Calculated properties

amorphous AlN, reaction Al-N + NH3 → Al-NH2 + H-N of one molecule with one Al-N bond, at one 2.06 Å bond picked for a low transition state, with the attacked Al bonded to 5 N, and the leaving N to 4 Al at angles of 99°, 116° and 137° to the bond, in the product by r²SCAN+rVV10 (remark: a learned potential made the glass; other bonds change too) -> internuclear distance r between the attacked aluminum and the leaving nitrogen 2.70 Å, distance between the attacked Al and the N of the molecule 2.27 Å, N(molecule)–H(transferred) distance 1.66 Å, separation between the departing nitrogen and the hydrogen being transferred 1.03 Å